First-principles data

crystal  space group  method  remark  average electron effective mass [m_0]
Lu3InO4F4  P1  WC  -  0.50
lithium lanthanum bismuth telluride (Li2LaBiTe4)  P2/m  BEEF-vdW  -  0.28
double perovskite CaHe2ZrF6  -  GGA-PBEsol  doubtful  2.78
Ba2 Bi1 Ca1 Na3 P2  Amm2  AM05  -  0.17
Au2GeS3  Cc  optB88-vdW  -  0.21
BaCaSbBr  R-3m  r²SCAN  -  0.68
MgHg3S4  P-4m2  WC  doubtful: the gap is so narrow that the bands may be inverted  0.04
Mg3Mn3Se4Te2  P3m1  r2SCAN+rVV10  not the ground state  4.00
Al2 Ga2 P1 Sb3  P3m1  HSE  -  0.12
lithium cadmium iridium hydride (LiCdIrH6)  F-43m  BLYP+D3(BJ)+SOC  -  0.60
magnesium tungsten oxide (MgWO4)  P2_1/c  r2SCAN+rVV10  -  2.27
scandium gallium nitride (Sc2Ga3N5)  Imm2  r2SCAN+SOC  -  0.82
Ba3 Cu2 O5 S2 Sc2  I4/mmm  PBEsol+U  -  0.44
C2 Si1 Ti1  P-4m2  mTASK  -  0.44
sodium zirconium fluoride (Na2ZrF6)  P-31m  GGA-PBEsol  doubtful  5.95
Sr2Bi2O7  Imma  r2SCAN+D4  -  0.30
Mg1 N1 S1 Y1  R-3m  r²SCAN  -  0.56
Ge1 Hf1 O4  Cmmm  r²SCAN  -  0.37
K2GeSeTe  P21/m  BLYP  -  0.33
I1 Mg1 N1 Sr1  P-6m2  GGA-PBEsol  -  0.20
K2 O1 Rb4 Te2  I4/mmm  r²SCAN  -  0.32
Cd1 Mg1 Se1 Te2 Zn1  C2  r2SCAN+SOC  -  0.14
C1 Cs1 N1 O1  R3m  vdW-DF2  -  0.61
MgSiO3  P21/m  GGA-PBEsol  -  0.44